Calculated properties

gaseous BCl2(OPh), name: dichloro(phenoxy)borane by G0W0@ωB97X-D3(BJ)//ωB97X-D3(BJ) → IE of occupied level 13, numbered from the top with degenerate levels merged 16.0 eV, IE of occupied level 14, numbered from the top with degenerate levels merged 16.2 eV, IE of occupied level 15, numbered from the top with degenerate levels merged 16.5 eV, IE of occupied level 16, numbered from the top with degenerate levels merged 17.2 eV, IE of occupied level 17, numbered from the top with degenerate levels merged 18.7 eV
Rh [Fm-3m], cleavage through a sheet of Pt on Rh sites in the (111) plane, 4.0 Pt per nm² or 1 per 4 primitive cells of the plane, neutral cell, cut between atomic planes 2.19 Å apart by r2SCAN (remark: r2SCAN probably overstates the clean faces' magnetism) → unrelaxed cleavage energy at full separation 4.349 J m-2